Formula & Space group & System & Functional & Remark & Result \\
\hline
Ca$_{8}$Pt$_{2}$Ga & No. 12 & - & r2SCAN meta-GGA & - & field gradient Vzz (Pt) -6.39 ×10²¹ V/m²; field gradient's asymmetry (Pt) 0.31 \\
BaGa2Si2O8 & C2/c & La on Ba's site, in the growth that favours it most & r2SCAN with HSE06 band edges & further charges may be stable & formation energy with Fermi level at valence band top (charge +1) -2.99 eV; formation energy with Fermi level at valence band top (charge -1) 7.15 eV \\
ScZrFe$_{2}$ & No. 225 & - & r2SCAN with spin–orbit coupling & - & orbital moments (spins along a, Fe) 0.053 μB \\
SrFePdAl$_{5}$ & No. 44 & - & r2SCAN with spin–orbit coupling & - & magnetic anisotropy constant 0.0044 MJ/m³; magnetic anisotropy energy 0.0040 meV per magnetic atom \\
PtSc7Cl12 & R-3 & - & r2SCAN shifted to the HSE06 gap & - & direct absorption at 589 nm 14 per μm \\
Na$_{2}$Au$_{2}$Si & No. 15 & 197Au Mössbauer parameters & r2SCAN meta-GGA & - & quadrupole splitting (Au) 3.77 mm/s; field gradient Vzz (Au) 35.0 ×10²¹ V/m²; field gradient's asymmetry (Au) 0.29 \\
a-SrO/GaN interface & - & - & r2SCAN meta-GGA & a learned potential made the glass & insulator density 4.264 g/cm³; insulator's optical permittivity 3.365 \\
MnCoB$_{2}$ & No. 26 & - & r2SCAN with spin–orbit coupling & - & orbital moments (spins along b, Mn) 0.011 μB; orbital moments (spins along a, Mn) 0.015 μB \\
Co3Ir & Imm2 & - & r2SCAN meta-GGA & - & field gradient Vzz (Ir) -4.88 ×10²¹ V/m²; field gradient's asymmetry (Ir) 0.43; quadrupole coupling size (Ir) 96.2 MHz; highest NQR line (Ir) 49.6 MHz \\
Pt$_{3}$B$_{2}$ & No. 167 & - & r2SCAN meta-GGA & - & field gradient Vzz (Pt) -15.0 ×10²¹ V/m²; field gradient's asymmetry (Pt) 0.09 \\
TiNi15Zn4 & P4/mmm & - & r2SCAN with spin–orbit coupling & - & magnetic anisotropy constant -0.053 MJ/m³; magnetic anisotropy energy -0.0052 meV per magnetic atom \\
SrBi$_{2}$O$_{6}$ & No. 193 & valence-band holes & HSE06 with spin–orbit coupling & - & highest power factor over relaxation time (300 K) 12 ×10¹⁰ W/(m K² s); highest power factor over relaxation time (600 K) 24 ×10¹⁰ W/(m K² s); highest power factor over relaxation time (900 K) 29 ×10¹⁰ W/(m K² s) \\